Computed values

compound  space group  system  method  remark  result  experiment
tetragonal ordered Cs0.5Rb0.5PbI3  P4/mmm  pressurized to 3 GPa  HSE06 hybrid DFT  -  theoretical Eg^dir 1.365 eV  -
trigonal KBa2Ta3O9  P-3m1  -  MACE-MPA-0 (machine-learned potential)  without LO-TO splitting  highest optical phonon frequency at Γ 630 1/cm  -
monoclinic CoNi3GeSi3  Pm  +2% equibiaxial strain in (001)  DFT (PBEsol)  -  first-shell Ge bond distance (max.) 2.712 Å; (001) out-of-plane strain -1.950 %  -
monoclinic Rb2WO4 (rubidium tungstate)  C2/m  +2.25% equibiaxial strain in (001)  PET-MAD-S 1.6+D3(BJ) (machine-learned potential)  -  energy relative to the unstrained structure 3.739 meV per atom; mean in-plane stress σ∥ (positive = tensile) 1.254 GPa  -
tetragonal TlGaSb2  P-4m2  -  r2SCAN meta-GGA  -  formation energy per atom -0.05 eV/atom  -
CaIrO3-type NaCoF3  -  -  PBE+U  -  total magnetic moment per atom 0.60 μ_B/atom  -
trigonal Co2NCl  P3m1  -  AM05  -  electronic density of states near the Fermi level (within about 0.2 eV) 1.091 states/eV per atom; mean magnitude of the group velocity on the Fermi surface 1.337 10⁵ m/s; spin polarisation near the Fermi level -37.82 %; largest local spin magnetic moment μ_spin 1.533 μB  -
orthorhombic AgNa4Cl5  Immm  -4.5% equibiaxial strain in (001)  DFT (PBEsol)  -  cell volume per atom 20.5 Å³/atom  -
FePt3  P4/mmm  at 4.5 GPa  DFT (PBEsol)  -  length of lattice vector a 3.844 Å; lattice constant c 3.801 Å; crystal density 18.95 g/cm³; average nearest-neighbor distance 2.703 Å; shortest bond length from Fe to its first coordination sphere 2.703 Å; first-shell Fe bond distance (max.) 2.718 Å  FePt3 (isoferroplatinum, Pm-3m) at ambient pressure: density = 18.41 g/cm³ (calculated from X-ray cell)
zinc-blende gallium phosphide  F-43m  -  mBJ  -  conduction-band effective mass 0.34 mₑ  electron mass = 0.25 m_e (n-type, cyclotron mass, B along [100], pulsed-field cyclotron resonance)
SnCdSe2  P4/mmm  -1.2% uniaxial strain along [001]  PET-OMAD-S (machine-learned potential)  -  energy relative to the unstrained structure 1.341 meV per atom; tension-positive uniaxial stress -1.474 GPa  -
tetragonal ordered ZrGe0.5Si0.5O4  I-4  -  TASK  -  theoretical Eg^dir 5.411 eV  -